DFT results

Ag$_2$MnSiS$_3$Se (No. 8); DFT-HSE06; min. optical phonon freq. at Γ (imag. as negative): 45.08 cm-1